{"compound": "Cu4PtO5", "space_group": "P2/m", "method": "r2SCAN+U", "maximum spin moment within an atomic sphere [Bohr magnetons]": 0.59}
{"compound": "Ba2Mn(BO3)2", "space_group": "R-3m", "method": "r2SCAN+U", "net spin moment [Bohr magnetons per atom]": 0.00}
{"compound": "strontium pyroarsenate (Sr₂As₂O₇)", "space_group": "C2/m", "method": "r2SCAN shifted to the HSE06 gap", "zero-frequency electronic refractive index": 1.66, "high-frequency relative permittivity": 2.75, "index of refraction at 589 nm": 1.68, "birefringence Δn at long wavelengths": 0.019, "refractive-index anisotropy at 589 nm": 0.019, "Abbe number": 53}
{"compound": "MgMn₂V₄O₁₂", "space_group": "C2", "method": "r2SCAN+U", "CBM effective mass [mₑ]": 14.00}
{"compound": "Al₅Sb₃Se₃", "space_group": "Pmm2", "method": "r2SCAN+rVV10", "effective mass of electrons along the crystallographic a axis [mₑ]": 0.18, "c-axis electron effective mass [mₑ]": 0.36, "m_e* along b [mₑ]": 0.49}
{"compound": "PdP₄", "space_group": "P2₁/c", "method": "r²SCAN", "volume [Å3/atom]": 17.0}
{"compound": "Y₃CoO₆", "space_group": "Cmc2₁", "method": "r2SCAN+U", "rate of change of the band gap with pressure [meV/GPa]": -4.9, "calculated band gap volume deformation potential [eV]": 0.70, "calculated V(∂E_g^dir/∂V) [eV]": 0.54, "slope of ln(magnetic moment) vs. ln(volume)": 0.03, "incompressibility K [GPa]": 141}
{"compound": "Zr₂Pd₉Bi", "space_group": "P4/mmm", "method": "r²SCAN", "density of states at the Fermi level with spin-orbit coupling [per eV per atom]": 0.26}